monoclinic NaAuSrSe₂ (space group P2/c, No. 13) / OFR2 / volume 27 Å^3/atom
LaMoN3 (space group Pmc21), +0.8% uniaxial strain along [010] / GGA-PBEsol / elastic strain energy 0.560 meV/atom / uniaxial stress (+ tensile, − compressive) 1.730 GPa
monoclinic RbTlIn₂Cl₄ (space group P2/m, No. 10), under biaxial strain of +2.4% in the (010) plane / HSE / computed VBM–CBM gap 2.9 eV
rhombohedral Ti₃Mg₂ (space group R3̄m, No. 166) / GGA-PBEsol / lowest ω_opt(Γ) (< 0 if imaginary) 155.4 1/cm